Computed values

With HSE06, we obtain for tetragonal double perovskite Sr2CdWO6 (at 6 GPa) a computed bandgap energy of 4.6 eV.

Calculations on BaSrN2Cl in P-1 with r²SCAN+D3(BJ)-ATM yield a computed bandgap energy of 0.0 eV.

With r²SCAN+D3(BJ), we obtain for Li2LaAlO4 in No. 121 ((110) biaxial strain, ε_∥ = +2.4%, ε_⊥ = 0) a computed bandgap energy of 5.2 eV.

Calculations on HfGe3O8 in C2/m with HSE06 yield a computed bandgap energy of 4.0 eV.

With N12-SX, we obtain for CsRbAl2S4 in C2 (-2% uniaxial strain along [010]) a computed bandgap energy of 4.6 eV.

Calculations on KLiBe2Sb2 in P-3m1 with HSE12s yield a computed bandgap energy of 1.5 eV.

In experiments on Mg2SiO4 (forsterite, Pnma), the band gap is 7.8 eV. Calculations on Mg2SiO4 in Fd-3m with HSE06 yield a computed bandgap energy of 7.0 eV.

Calculations on TaMn3S8 in No. 166 with HSE06 yield a computed bandgap energy of 0.0 eV.